Simulation summary

At the r²SCAN+D4 level, a Cd atom occupying an In lattice site (next to 4 As) in orthorhombic ordered In0.6Ga0.4As0.4Sb0.6 (F222, no. 22) (on 1 of 9 sublattice sites) shows a theoretical gap between filled and empty levels of 0.000 eV.
At the r2SCAN level, triclinic Nb6CS7 (P1, no. 1) (dopant pair: middle) shows a shortest distance between the two C atoms of 3.729 Å.